Formula  System  Functional  Remark  Result
a free-standing (-111) film of 5 cation layers cut from monoclinic (P21/c) HfO2  with 2 H2O taken up on each face per 44 Å² cell  r2SCAN on r2SCAN+rVV10 geometries  not checked against measurements; sensitive to the arrangement of H  magnitude of the vacuum-level offset between the two faces 0.00 eV
antipolar Pbca Hf0.5Zr0.5O2 (001) slab in vacuum (6 cation layers)  indexed using lattice parameters 10.0, 5.2 and 5.1 Å, alternating planes of hafnium and zirconium, uptake of 2 H2O per 53 Å² cell on each face  PBEsol on r2SCAN+rVV10 geometries  not checked against measurements; sensitive to the arrangement of H  magnitude of the vacuum-level offset between the two faces 0.00 eV
antipolar Pbca ZrO2 (100) slab in vacuum (6 cation layers)  2 O replaced with 2 NH per face per 27 Å² surface unit cell, indices based on a 10.1 × 5.3 × 5.1 Å unit cell  r2SCAN on r2SCAN+rVV10 geometries  not checked against measurements; sensitive to the arrangement of H  magnitude of the vacuum-level offset between the two faces 0.00 eV
free-standing θ-Al2O3(100) slab (C2/m) with 6 cation layers  11.8 × 2.9 × 5.6 Å cell setting, 2×1 lateral supercell, uptake of 2 HF per 33 Å² of each surface  PBEsol on r2SCAN+rVV10 geometries  not checked against measurements; sensitive to the arrangement of H  magnitude of the vacuum-level offset between the two faces 0.00 eV
free-standing brookite TiO2(100) slab with 6 cation layers  indexed with a = 9.2 Å, b = 5.4 Å, c = 5.1 Å, coverage of 4 H2O per 28 Å² on each surface  HSE06 on r2SCAN+rVV10 geometries  not checked against measurements; some molecules are loosely bound and turn easily; sensitive to the arrangement of H  magnitude of the vacuum-level offset between the two faces 0.01 eV; ionization energy shift with respect to the bare film (referenced to the bulk band edge, average of both faces) -1.39 eV
freestanding (100) film of cubic-phase CeO2 (fluorite, space group Fm-3m) with a thickness of 6 cation layers  H2O adsorbed on both faces, 4 per 29 Å² on each  LDA on r2SCAN+rVV10 geometries  not checked against measurements; some molecules are loosely bound and turn easily; sensitive to the arrangement of H  magnitude of the vacuum-level offset between the two faces 0.00 eV
free-standing rs-MgO(210) (bulk space group Fm-3m, thickness of 16 cation layers)  2×1 slab model with a 39 Å² cross section, 2 H2O added to each of its two faces  PBEsol on r2SCAN+rVV10 geometries  not checked against measurements; sensitive to the arrangement of H  magnitude of the vacuum-level offset between the two faces 0.01 eV